Q: What does r2SCAN give for a Zn atom (neighbours O at 1.90 and 1.90 Å; H at 1.61 Å; nearest metal Zn at 2.89 Å; 1.61 Å from the defect) at an O vacancy holding two H (charge 0; as two H on metals; the missing O was bonded to 1 Ga and 3 Zn; nearest metals Zn at 1.7 Å, Zn at 1.9 Å, Zn at 1.9 Å, Ga at 2.4 Å and In at 3.5 Å) in amorphous In-Ga-Zn oxide (In:Ga:Zn = 1:2:1) (remark: not checked against measurements; a learned potential made the glass; includes a lasting rearrangement of the glass; with the core hole its sign may differ)?
A: The initial-state Zn 1s binding-energy shift (relative to its element's mean in the defect-free film) is 0.96 eV and the initial-state Zn 1s binding-energy shift (relative to the same atom without the defect) is 0.98 eV.

Task: estimate the r2SCAN result for an O atom (neighbours Ga at 1.87 Å (which has 4 O), Ga at 1.91 Å (4 O), Ga at 1.93 Å (4 O); 1.81 Å from the defect) at an O vacancy (charge +2; the missing O was bonded to 2 Ga and 2 Zn; nearest metals Ga at 2.2 Å, Ga at 2.4 Å, Zn at 2.5 Å, Zn at 2.7 Å and Ga at 3.0 Å) in amorphous Ga-Zn oxide (Ga:Zn = 5:1) (remark: not checked against measurements; a learned potential made the glass; includes a lasting rearrangement of the glass; without the cell's charged background, about 0.2 eV higher per unit of positive charge; with the core hole its sign may differ).
Answer: initial-state O 1s binding-energy shift (relative to its element's mean in the defect-free film) 1.73 eV and initial-state O 1s binding-energy shift (relative to the same atom without the defect) 1.40 eV

Q: What does PBEsol ΔSCF on r2SCAN+rVV10 geometries give for a surface Al atom (bonded to 6 Ni and 4 Al, and to Cl of the adsorbate; level with the adsorbate-free surface's top heavy atom; one of 2 alike) beside reacted SiH3Cl (split into SiH3 (on Ni) and Cl (on Al and Ni)) on bare NiAl(110) surface (adsorption density 1.08 nm⁻²) (remark: its lab check passed, but had no case like this; other products may be lower)?
A: The core-level Al 2p3/2 binding-energy shift (relative to the substrate's own line) is 0.31 eV.

Q: What does rev-vdW-DF2 give for TaCp(NH)(CO)2 adsorbed on N-terminated ε-TaN(10-11) (remark: some starts fell apart, so it may be short-lived)?
A: The shortest bond from adsorbate Ta to surface N is 2.19 Å, the shortest bond from adsorbate Ta to surface Ta is 2.91 Å, the shortest bond from adsorbate C to surface Ta is 2.21 Å, the shortest bond from adsorbate O to surface Ta is 2.03 Å, the shortest bond from adsorbate N to surface Ta is 2.13 Å and the longest Ta-C bond length within the adsorbate is 2.41 Å.

Q: What does PBEsol ΔSCF on r2SCAN+rVV10 geometries give for a Cl atom (bonded to Mo, and to Ti of the surface; Cl-Mo 2.37 Å, Cl-surface Ti 2.55 Å) of intact adsorbed MoOCl4 on fully oxygen-covered TiN(111), with the O adatoms extending the N sublattice and a third of them carrying H (adsorption density 1.08 nm⁻²) (remark: its lab check passed, but had no case like this; an idealized termination; a bond of the surface opens)?
A: The core-level Cl 2p3/2 binding energy (from the Fermi level, calibrated to one measured line) is 199.00 eV.

Q: What does r2SCAN+rVV10 give for a rearranged form of fluorinated monoclinic HfO2(-111), with F, after replacing 0.8 O per nm² by 2 F each (1.31 nm² cell) (remark: a rebuilt layer, which a real surface needn't reach)?
A: The highest occupied level of the slab's upper half (relative to vacuum) is -10.32 eV and the lowest unoccupied level of the slab's upper half (relative to vacuum) is -4.38 eV.

Task: estimate the ωB97M-V//ωB97X-D3(BJ) result for gaseous HfCpBr3 (name: tribromo(cyclopentadienyl)hafnium) (remark: not checked against measurements).
Answer: vertical ionization energy 9.60 eV, adiabatic ionization energy 9.23 eV, vertical electron affinity 0.62 eV, adiabatic electron affinity 0.99 eV and anion vertical detachment energy 1.34 eV

Task: estimate the RPBE result for the Σ73 (661)[1-10] symmetric tilt grain boundary in fcc Cu (remark: the same calculation in r2SCAN missed its lab check).
Answer: grain boundary energy 0.559 J/m²

Task: estimate the rev-vdW-DF2 result for WHBr* dissociation to WBr* + H* at the (110) surface of tungsten (remark: this method missed its lab check).
Answer: activation barrier from the adsorbed reactant 0.61 eV

Task: estimate the HSE06 result for a lithium interstitial defect (Li(i)) in c-BP (in the q = +1 charge state).
Answer: distance from Li to B (the 4 nearest B) 2.01 Å, stretching force constant between Li and B (the 4 nearest B) 4.3 eV/Å², distance from Li to P (the 6 nearest P) 2.31 Å and stretching force constant between Li and P (the 6 nearest P) 3.3 eV/Å²

Task: estimate the r2SCAN with HSE06 band edges result for a molybdenum interstitial defect (Mo(i)) in diamond-cubic Ge (space group Fd-3m) (remark: an unsure finite-size correction; a lower state may be missing; such peaks were too low in GaN; this method missed its lab check on levels).
Answer: emission peak if radiative (electron capture at charge +1) 0.31 eV

Q: What does RPBE//rev-vdW-DF2 give for CH2N* dissociation to CH2* + N* at the (10-11) surface of ruthenium?
A: The activation barrier from the adsorbed reactant is 1.28 eV.

Q: What does PBE0-D3(BJ)//ωB97X-D3(BJ) give for the dissociation of gaseous BF2(OH2) into BF2 and H2O (remark: not checked against measurements)?
A: The bond dissociation energy at 0 K is 0.26 eV.

Task: estimate the ωB97M(2)//PBE0-D3(BJ) result for the gas-phase reaction Ge(NCO)4 → Ge(NCO)3 + NCO (remark: not checked against measurements).
Answer: bond dissociation enthalpy at 298 K 410.7 kJ/mol

Task: estimate the CCSD(T)//ωB97X-D3(BJ) result for H-atom loss on electron ionization of gaseous SiHClI2 (products: SiClI2⁺ + H + 2 e⁻) (remark: not checked against measurements).
Answer: thermochemical threshold energy at 0 K 11.02 eV

Task: estimate the r2SCAN-D4/SMD//B3LYP-D4 with 12 explicit outer waters result for the aqueous half-reaction [Ru(C2H3N3)(H2O)5]³⁺ + e⁻ ⇌ [Ru(C2H3N3)(H2O)5]²⁺ (ligand, in any protonation state: 1,2,4-triazole) (remark: the method's mean absolute error on like measurements is 0.30 V).
Answer: standard reduction potential vs SHE -0.02 V

Q: What does BEEF-vdW on rescaled rev-vdW-DF2 geometries give for one C-for-Si substitution 1.5 Å deep in IrSi(011) with Si termination (c > a > b cell setting) (remark: the same calculation in rev-vdW-DF2 missed its lab check on pure metals)?
A: The substitution energy (C taken from gaseous CH4 minus 2 H2, Si returned to solid Si) is 4.75 eV and the segregation energy (from the like site 4.5 Å deep, negative if this site is favored) is -0.36 eV.

Task: estimate the LAK on r2SCAN geometries result for an O atom (of a hydroxyl; neighbours Zn at 1.99 Å (which has 5 O), Zn at 2.00 Å (4 O), In at 2.24 Å (7 O); H at 0.984 Å; 0.98 Å from the defect) at interstitial H (charge -1; as a hydroxyl; nearest metals Ga at 2.4 Å, Zn at 2.5 Å, Zn at 2.6 Å, In at 2.7 Å and In at 2.8 Å) in amorphous InGaZnO4 quenched at 3 K/ps (remark: such values missed their lab check; a learned potential made the glass; metals trap two of the electrons, and in HSE06 such forms are almost never as stable as charge +1; includes a lasting rearrangement of the glass).
Answer: quadrupole coupling C_Q of ¹⁷O -5.37 MHz and field-gradient asymmetry η 0.39

Task: estimate the r2SCAN+rVV10 result for the ligand transfer F* + AlCl(CH3)2 → CH3* + AlFCl(CH3), which hands CH3 to a top Zr atom (originally bonded to 6 F; already with 2 CH3 in place of as many F) on β-ZrF4(100) surface (1.54 nm² surface cell) (remark: the saddle may be that of another motion).
Answer: zero-point correction to the activation barrier (from the adsorbed state) -0.02 eV and zero-point correction to the transition-state energy (relative to the separated reactants) 0.04 eV

Q: What does rev-vdW-DF2//r2SCAN+rVV10 give for the reaction Cl* + H* → HCl(g) (recombinative desorption) at two bonded surface atoms (Ge-Cl and Ge-H) on otherwise H-passivated Si(110) surface (1.25 nm² surface cell) (remark: r2SCAN+rVV10 missed its lab check on barriers)?
A: The activation barrier is 1.79 eV, the reverse barrier (from the adsorbed products) is 0.17 eV and the overall barrier (largest rise from any state to a later one, desorption included) is 1.87 eV.

Task: estimate the scalar-relativistic r2SCAN result for the Co + Nb system (two neutral atoms in free space) (unrestricted formalism, lowest electronic state obtained).
Answer: net number of unpaired spins (1.5 Å apart) 2, net number of unpaired spins (1.6 Å apart) 2 and net number of unpaired spins (1.8 Å apart) 2

Q: What does PBEsol give for 2-atom Ru nucleus on a Mo(110) substrate (best structure from the search, no reaction with the substrate) (remark: the same calculation in r2SCAN+rVV10 missed its lab check)?
A: The binding energy per atom against isolated adatoms (positive if bound) is 0.02 eV, the energy to detach one atom as an isolated adatom is 0.03 eV, the energy per atom relative to the bulk metal is 0.55 eV and the binding energy per atom against free atoms (positive if bound) is 7.22 eV.

Q: What does optB88-vdW//rev-vdW-DF2 give for the dissociation of adsorbed SiFI into adsorbed SiI and adsorbed F on the Ru/Si-terminated (110) surface of CsCl-type RuSi (remark: the same calculation in rev-vdW-DF2 missed its lab check)?
A: The activation barrier from the adsorbed reactant is 0.66 eV.

Q: What does ωB97X-D3(BJ) give for gaseous AlCl2(OtBu)⁻ (doublet, anion of: (tert-butoxo)dichloroaluminium)?
A: The Hirshfeld charge on the Al atom is 0.16 e, the Hirshfeld charge on each Cl atom is -0.36 e, the Hirshfeld charge on the tert-butoxo ligand is -0.43 e, the Hirshfeld spin population on the Al atom is 0.79, the Hirshfeld spin population on each Cl atom is 0.08 and the Hirshfeld spin population on the tert-butoxo ligand is 0.05.

Task: estimate the CCSD(T)//PBE0-D3(BJ) result for the gas-phase reaction SiMe3(OEt) → SiMe3 + OEt (remark: not checked against measurements).
Answer: bond dissociation enthalpy at 298 K 496.7 kJ/mol

Q: What does ωB97M-V/C-PCM//B3LYP-D4 give for the wet-etch step in which aqueous HF2⁻ breaks the Si-H bond of SiGe (modeled as the cluster SiH2(GeH3)-H) (with 3 extra explicit water molecules and 1 M etchant, via an associative route) (remark: this method missed its lab check)?
A: The Gibbs energy barrier at 25 °C (largest rise from the reactants or any minimum reached first) is 76.4 kJ/mol and the log10 of the Eyring rate per bond in s⁻¹ (25 °C, 1 mol/L of etchant) is -0.6.

Task: estimate the PBE0-D3(BJ) result for the gas-phase reaction Hf(nPr)(OMe)3 → HfH(OMe)3 + propene.
Answer: magnitude of the transition state's imaginary frequency 385 cm-1, C-H distance in the transition state (breaking bond) 1.738 Å, Hf-C distance in the transition state (breaking bond) 2.475 Å and Hf-H distance in the transition state (forming bond) 1.904 Å

Q: What does ωB97M-V//ωB97X-D3(BJ) give for the gas-phase dissociative electron attachment e⁻ + SiCl4(PMe3) → SiCl4⁻ + PMe3 (remark: not checked against measurements)?
A: The thermochemical threshold energy at 0 K is -0.52 eV.

Q: What does transition-state theory on ωB97M-V//r2SCAN+rVV10 give for the reaction O-Hf(NEtMe)3* + MeOH → O-Hf(NEtMe)2(OMe)* + HNEtMe (co-reactant's ligand exchange; following O-H* + Hf(NEtMe)4 → O-Hf(NEtMe)3* + HNEtMe; the grafted Hf is bonded to one O and one OH of the surface) on hydroxylated α-cristobalite SiO2(101) with 4.9 single silanols per nm² (1.63 nm² surface cell) (remark: r2SCAN+rVV10 missed its lab check on barriers; a barrierless path may exist; the products lie above the transition state)?
A: The log10 of the rate constant of crossing the barrier in s⁻¹ (from the adsorbed state, 100 °C) is 10.3, the log10 of the rate constant of crossing the barrier in s⁻¹ (from the adsorbed state, 200 °C) is 10.9, the log10 of the rate constant of crossing the barrier in s⁻¹ (from the adsorbed state, 300 °C) is 11.2 and the log10 of the rate constant of crossing the barrier in s⁻¹ (from the adsorbed state, 400 °C) is 11.5.

Task: estimate the r2SCAN+rVV10 result for the reaction Al-O + H2O → Al-OH + H-O of one molecule with one Al-O bond in vitreous Al2SiO5 (for cleavage of one 1.92 Å bond selected for a low transition-state energy, where the attacked Al has 5 O neighbors and the departing O has 3 Al neighbors, with angles of 124° and 127° to the bond at that O) (remark: not checked against measurements; a learned potential made the glass; the search is unsure in glasses with a metal).
Answer: energy of the molecule beside the bond before it reacts (relative to the free gas and the empty glass) -1.74 eV

Task: estimate the r2SCAN+rVV10 result for the reaction Si-OH + HCl → Si-Cl + H2O of one molecule with one Si-OH bond in a-SiO2 with OH:Si = 1:6 (Si36O75H6 cell) (at one 1.62 Å bond picked for a low product, with the attacked Si bonded to 4 O, and the leaving O to 1 H and 1 Si at an angle of 124° to the bond, in the product) (remark: the glass is a bond-switching model).
Answer: distance from the attacked Si to the molecule's Cl 2.03 Å

Task: estimate the PBE0-D3(BJ)//ωB97X-D3(BJ) result for the SiBr3SiBr2 + Br channel of gas-phase Si2Br6 dissociation (parent molecule: hexabromodisilane) (remark: not checked against measurements).
Answer: bond dissociation energy at 0 K 3.71 eV